With r2SCAN+rVV10, we obtain for orthorhombic Sn2SeTe (Pmn21) (+2.4% uniaxial strain along [100]) a conduction-band effective mass of 0.22 mₑ.